First-principles data

Co2ZnGa5 (space group P42/m) / r²SCAN / electrons per atom (filled shells, Ga 4p): 2.2 / band centre from the Fermi level (filled shells, Ga 4p): -4.25 eV
Mg2MnPuO6 (space group R3) / r²SCAN+U / nearest neighbours (Mn–O): 1.94 Å / nearest neighbours (Mg–O): 2.02 Å / nearest neighbours (Pu–O): 2.16 Å
MoPt4Cu (space group C2/m) / r²SCAN / mean Bader basin volume (Mo): 12.3 Å³ / mean Bader basin volume (Pt): 16.4 Å³ / mean Bader basin volume (Cu): 10.4 Å³
MgCuSi (space group C2/m) / r²SCAN / quadrupole coupling size (Cu): 9.85 MHz / highest NQR line (Cu): 5.65 MHz / field gradient Vzz (Si): 1.91 ×10²¹ V/m² / field gradient's asymmetry (Si): 0.75
Ag8ZnAl2 (space group C2/m) / r²SCAN / theoretical band gap: 0.0 eV
Sc2ZrGa (space group P4/mmm) / r²SCAN / states at the Fermi level per eV per atom of its element (Sc 3d): 0.88 / states at the Fermi level per eV per atom of its element (Zr 4d): 1.02 / states at the Fermi level per eV per atom of its element (Ga 4s): 0.017 / states at the Fermi level per eV per atom of its element (Ga 4p): 0.24
YAgZn2 (space group Fm-3m) / r²SCAN / unscreened plasma energy of free electrons: 4.84 eV / lowest plasmon: 12.46 eV / plasmonic quality −ε1/ε2 at 633 nm: 0.48 / sunlight absorbed by an opaque piece: 43 % / daylight through a 10 nm film: 39 % / mean interband ε2 from 800 to 2500 nm: 26
Zr3PdPt2In2Ga (space group Amm2) / r²SCAN / volume: 19 Å³ per atom
hexagonal-diamond Ge (space group P63/mmc) / HSE06 + SOC / electron effective mass: 0.12 electron masses; vs measured: Ge (Fd-3m): electron mass 0.08 m_e (smallest effective mass)
NiMn2Te6 (space group P-31m) / r²SCAN+rVV10 / states at the Fermi level: 0.39 per eV per atom
NaSrCrH6 (space group F-43m) / r²SCAN / mean field temperature: 8.7 K / Curie Weiss temperature: -26 K / magnon bandwidth: 3.0 meV / fastest magnon speed: 1.7 km/s / slowest magnon speed: 0.08 km/s
LaCo2B2 (space group I4/mmm) / r²SCAN / mean interband ε2 from 800 to 2500 nm: 22